DFT results

## Ba2MgPt4Ga3 (space group P-4m2)
r²SCAN results
states at the Fermi level per eV per atom of its element (Ba 5d): 0.46
states at the Fermi level per eV per atom of its element (Pt 5d): 0.30
states at the Fermi level per eV per atom of its element (Ga 4s): 0.097
states at the Fermi level per eV per atom of its element (Ga 4p): 0.49

## Sc6MgHf (space group P4/mmm)
r²SCAN results
resistivity times mean free path along worst axis: 44.0 ×10⁻¹⁶ Ω m²
spin polarisation of current: -2 %

## TiMnCu4In2 (space group P4/mmm)
r²SCAN results
field gradient Vzz (Ti): -1.19 ×10²¹ V/m²
field gradient's asymmetry (Ti): 0.00
quadrupole coupling size (Ti): 7.09 MHz
highest NQR line (Ti): 1.52 MHz
field gradient Vzz (Mn): 0.35 ×10²¹ V/m²
field gradient's asymmetry (Mn): 0.00

## CuMnSbO6 (space group P42nm)
r2SCAN+U results
electrons per atom (filled shells, Cu 3d): 8.9
band centre from the valence band top (filled shells, Cu 3d): -5.22 eV
electrons per atom (filled shells, Mn 3d): 4.7
band centre from the valence band top (filled shells, Mn 3d): -4.25 eV
electrons per atom (filled shells, Sb 5s): 0.7
band centre from the valence band top (filled shells, Sb 5s): -8.45 eV

## Sc2Rh3Ga2 (space group C2/m)
r²SCAN results
quadrupole coupling size (Ga): 34.9 MHz
highest NQR line (Ga): 17.4 MHz

## GdPt4In (space group F-43m)
r²SCAN results
electrons per atom (filled shells, In 5s): 1.3
band centre from the Fermi level (filled shells, In 5s): -5.56 eV
electrons per atom (filled shells, In 5p): 1.9
band centre from the Fermi level (filled shells, In 5p): -4.20 eV

## Pd9GaSn2 (space group P4/mmm)
r²SCAN results
interband ε2 (3 eV): 12
interband ε2 (5 eV): 5.1

## RbNaPtP2 (space group Cmcm)
r²SCAN results
energy above hull: 33 meV/atom
cohesive energy: 3.50 eV/atom
density: 5.05 g/cm³
formation energy with spin-orbit coupling: -0.634 eV/atom